DFT results

When Nb<sub>10</sub>C<sub>7</sub> in C2/m is calculated with r2SCAN, the nearest-neighbour Nb–C distance is 2.11 Å.

We ran r2SCAN on α-V<sub>4</sub>As<sub>3</sub> and found that its nearest-neighbour V–As distance is 2.47 Å.

When TiCaF<sub>6</sub> in Fm-3m is calculated with r2SCAN, the nearest-neighbour Ti–F distance is 1.87 Å and the nearest-neighbour Ca–F distance is 2.25 Å.

When RbSbSeO<sub>6</sub> in P312 is calculated with r2SCAN, the nearest-neighbour Se–O distance is 1.82 Å, the nearest-neighbour Sb–O distance is 2.00 Å and the nearest-neighbour Rb–O distance is 2.88 Å.

When fcc Fe in Fm-3m is calculated with r2SCAN, the smallest iron–iron separation d<sub>min</sub> is 2.58 Å.

When Pt<sub>2</sub>Cr in I4/mmm is calculated with r2SCAN, the nearest-neighbour Cr–Pt distance is 2.67 Å.

We ran r2SCAN on Ag<sub>5</sub>PS<sub>4</sub>Br<sub>2</sub> in Amm2 and found that its nearest-neighbour P–S distance is 2.07 Å, its nearest-neighbour Ag–S distance is 2.50 Å and its nearest-neighbour Ag–Br distance is 2.71 Å.

When AlPdLaN in P4/nmm is calculated with r2SCAN, the nearest-neighbour Al–N distance is 1.87 Å, the nearest-neighbour La–N distance is 2.39 Å and the nearest-neighbour Pd–Al distance is 2.47 Å.